The band of the bend of OH bonded to Si (mixed with the antisymmetric Si-O stretch of OH bonded to Si; 6 modes per cell) at the reacting site before the step O-H* + HfCl4 → O-HfCl3* + HCl on α-quartz SiO2(0001) with 9.7 geminal silanols per nm² (1.4 nm² cell) was studied in r2SCAN+rVV10 (remark: not checked against measurements), where its infrared intensity (per cell, field normal to the surface) equals 32 km/mol.